{"compound": "tetragonal Cr3O4", "space_group": "I4_1/amd", "method": "r2SCAN meta-GGA", "net magnetic moment [μB per atom]": 0.00}
{"compound": "orthorhombic BaCsInSe3", "space_group": "Cmcm", "method": "DFT (PBE)", "net magnetic moment [μB per atom]": 0.00}